Calculated properties

PBEsol gives Ti₃W₃Ir₂ (space group No. 25) ((001) biaxial strain, ε = +1.2%) a density of electronic states g(E) within roughly 0.2 eV on either side of the Fermi level of 0.629 states/eV per atom, a strain energy of 7.168 meV atom⁻¹ and an average in-plane stress (tensile positive) of 6.394 GPa.
PBEsol gives TiVO₄ (space group No. 119) a density of electronic states g(E) within roughly 0.2 eV on either side of the Fermi level of 0.516 states/eV per atom, a near-EF spin polarization of 88.88 % and a highest spin magnetic moment among all atomic sites of 0.896 μ_B.
PBE predicts that Ti₅RuAlC₃ (space group No. 160) ([0001] axis strained uniaxially by +1%) has a density of electronic states g(E) within roughly 0.2 eV on either side of the Fermi level of 0.452 states/eV per atom, a strain energy of 1.218 meV atom⁻¹ and a tension-positive uniaxial stress of 2.835 GPa.
vdW-DF gives Ti2TaNi2PdGe3 (space group Amm2) (-0.75% biaxial strain in the (001) plane) (remark: doubtful: the average over energy may be far from the value at the Fermi level itself, and can even change the other way) a density of electronic states g(E) within roughly 0.2 eV on either side of the Fermi level of 0.595 states/eV per atom.
r²SCAN predicts that TlNa₂ (space group No. 191) (remark: doubtful) has a density of electronic states g(E) within roughly 0.2 eV on either side of the Fermi level of 0.376 states/eV per atom and a mean magnitude of the group velocity on the Fermi surface of 6.597 10⁵ m/s.
PBEsol predicts that TiNbCu3 (space group I4mm) (+1.5% biaxial strain in the (001) plane) has a density of electronic states g(E) within roughly 0.2 eV on either side of the Fermi level of 0.580 states/eV per atom, a near-EF spin polarization of 4.38 %, a highest spin magnetic moment among all atomic sites of 0.156 μ_B, a strain energy of 2.614 meV atom⁻¹ and an average in-plane stress (tensile positive) of 2.231 GPa.
optB88-vdW predicts that TiCoCu (space group No. 74) has a density of electronic states g(E) within roughly 0.2 eV on either side of the Fermi level of 1.109 states/eV per atom.
PBEsol predicts that a 2D sheet of MoSeTe (both in-plane lattice constants changed by +1.5%) (remark: doubtful) has a density of electronic states g(E) within roughly 0.2 eV on either side of the Fermi level of 0.218 states/eV per atom.